{"compound": "YPdAgAu", "space_group": "F-43m", "method": "r²SCAN", "real part of the dielectric function at 633 nm": -9.4, "ε2 at 633 nm": 3.4}
{"compound": "TiOsP", "space_group": "P-62m", "method": "r²SCAN", "volume-normalized absorption cross section of a small nanosphere in water (400–700 nm) [μm²/μm³]": 10, "volume-normalized absorption cross section of a small nanosphere in water (700–1350 nm) [μm²/μm³]": 4.1}
{"compound": "Sr4Nb2O9", "space_group": "P63/m", "method": "r²SCAN", "electron density-of-states effective mass [mₑ]": 2.7, "conduction-band effective DOS at room temperature [cm⁻³]": 1.1e+20, "energy separation to the next conduction band [eV]": 0.00, "effective mass of a hole (m*h) [mₑ]": 5.3, "effective hole mass for density of states calculations [mₑ]": 11, "effective density of states for holes at room temperature [cm⁻³]": 9.1e+20}
{"compound": "Ag2GeO3", "space_group": "Cmc21", "method": "r²SCAN", "electron density-of-states effective mass [mₑ]": 0.34, "conduction-band effective DOS at room temperature [cm⁻³]": 5e+18, "energy separation to the next conduction band [eV]": 4.27, "effective mass of a hole (m*h) [mₑ]": 2.5, "effective hole mass for density of states calculations [mₑ]": 3.8, "effective density of states for holes at room temperature [cm⁻³]": 1.9e+20}